Simulation summary

| Formula | Space group | Functional | ΔH_f [eV atom⁻¹] |
|---|---|---|---|
| tetragonal Sc2SiTe | I4_1/amd | hybrid DFT (HSE06) | -1.01 |